First-principles data

We ran r²SCAN+rVV10 on C9H23N3Si (space group P-1) and found that its energy separation ΔE to the next valence band is 0.12 eV. We ran r2SCAN on monoclinic Ca₅O₆Zn (space group C2/m) and found that its energy separation ΔE to the next valence band is 0.00 eV. When monoclinic BeCuGaSe₃ (space group Cm) is calculated with r2SCAN, the energy separation ΔE to the next valence band is 0.40 eV. We ran r²SCAN+rVV10 on elpasolite Br₆Cs₂NaSc and found that its energy separation ΔE to the next valence band is 0.00 eV.